Calculated properties

Compound	Case	Functional	Remark	Activation energy of diffusion [eV]
one oxygen atom introduced into the amorphous Ru$_{50}$Zr$_{50}$ structure	one supercell, rate-limiting saddle of the lowest-barrier percolating path, Zr at 2.04 and 2.04 Å and Ru at 2.06 Å nearby, without ZPE	PBEsol on rescaled r2SCAN geometries	not checked against measurements; a most stable site has a host atom moved to another place, and a lower one may have been missed; for H in metallic glasses such barriers are mostly above the measured ones; a learned potential made the glass	2.45
one nitrogen atom introduced into the amorphous Ta$_{75}$Si$_{25}$ structure	one cell, rate-limiting saddle of the minimum-barrier percolation path, Si at 1.82 Å, Ta at 2.12, 2.14, 2.36, 2.44 and 2.65 Å, without ZPE correction	RPBE on rescaled r2SCAN geometries	not checked against measurements; the glass itself settled at a site, which makes this unsure; a most stable site has a host atom moved to another place, and a lower one may have been missed; for H in metallic glasses such barriers are mostly above the measured ones; a learned potential made the glass	2.50
one fluorine atom introduced into the amorphous Ta$_{36}$Si$_{14}$N$_{50}$ structure	average over simulation cells, zero-point energy not included	r2SCAN	not checked against measurements; a cell of the glass isn't fully settled; the settled glass's own saddles weren't calculated, which makes the barrier unsure; a most stable site has a host atom moved to another place, and a lower one may have been missed; for H in metallic glasses such barriers are mostly above the measured ones; a learned potential made the glass	2.76
an extra B atom in amorphous Ti42Si8N50	in one cell, at the highest saddle of the easiest endless path, with nearby atoms N 1.50, N 1.52, Ti 2.13, Ti 2.13, Ti 2.27, Ti 2.34, Ti 2.47, Ti 2.65 Å away, without zero-point energy	RPBE on rescaled r2SCAN geometries	not checked against measurements; a most stable site has a host atom moved to another place, and a lower one may have been missed; for H in metallic glasses such barriers are mostly above the measured ones; a learned potential made the glass	2.79
one carbon atom introduced into the amorphous Ta$_{50}$N$_{32}$O$_{18}$ structure	single cell, bottleneck of the minimum-barrier percolating pathway, d(Ta) = 2.02, 2.03, 2.16, 2.20 Å, no zero-point correction	PBEsol on rescaled r2SCAN geometries	not checked against measurements; a cell of the glass isn't fully settled; the settled glass's own saddles weren't calculated, which makes the barrier unsure; a most stable site has a host atom moved to another place, and a lower one may have been missed; for H in metallic glasses such barriers are mostly above the measured ones; a learned potential made the glass	3.31
one fluorine atom introduced into the amorphous W$_{2}$C structure	highest transition state along the easiest infinite diffusion path in a single cell, W neighbor distances 2.05/2.05/2.06 Å, no ZPVE	r2SCAN	not checked against measurements; a most stable site has a host atom moved to another place, and a lower one may have been missed; an unconverged hop may be higher; for H in metallic glasses such barriers are mostly above the measured ones; a learned potential made the glass	2.87
an extra Cl atom in amorphous Mo2C	in one cell, at the highest saddle of the easiest endless path, with nearby atoms Mo 2.25, Mo 2.30, Mo 2.32, Mo 2.38, C 2.56, Mo 2.72, Mo 2.86 Å away, without zero-point energy	r2SCAN	not checked against measurements; the glass itself settled at a site, which makes this unsure; a most stable site has a host atom moved to another place, and a lower one may have been missed; for H in metallic glasses such barriers are mostly above the measured ones; a learned potential made the glass	2.83